Simulation summary

[DFT (r2SCAN)] BiCdO₃ [R3]: square root of the per-axis mean-square displacement (MSD) of Bi at 0 K = 0.030 Å, square root of the per-axis mean-square displacement (MSD) of Cd at 0 K = 0.039 Å, square root of the per-axis mean-square displacement (MSD) of O at 0 K = 0.061 Å